Simulation summary

According to B3LYP, orthorhombic strontium thiogallate (No. 70) (remark: of the electrons alone, at long wavelengths) has an index of refraction (n) of 2.14 and a linear birefringence of 0.221.